Calculated properties

Within CCSD(T)//ωB97X-D3(BJ), the gas-phase dissociative ionization e⁻ + MoO2(NMe2) → MoO2 + NMe2⁺ (rearranged) + 2 e⁻ (remark: not checked against measurements; some of this molecule's thresholds have a large triples correction) is found to have a thermochemical threshold energy at 0 K of 9.76 eV.
Within r²SCAN-D4//ωB97X-D3(BJ), the gas-phase ion-pair formation e⁻ + W(CO)₅(thf) → W(CO)₅⁻ + THF⁺ + e⁻ (thf: tetrahydrofuran) (remark: not checked against measurements) is found to have a thermochemical threshold energy at 0 K of 7.84 eV.
Within ωB97M-V//ωB97X-D3(BJ), the gas-phase dissociative electron attachment e⁻ + As(NEtMe)2(OH) → As(NEtMe)2⁻ + OH (remark: not checked against measurements) is found to have a thermochemical threshold energy at 0 K of 2.79 eV.
the gas-phase dissociative ionization e⁻ + SnEt2Cl2 → SnEt2Cl + Cl⁺ + 2 e⁻ was studied in CCSD(T)//ωB97X-D3(BJ) (remark: not checked against measurements), where its thermochemical threshold energy at 0 K equals 16.98 eV.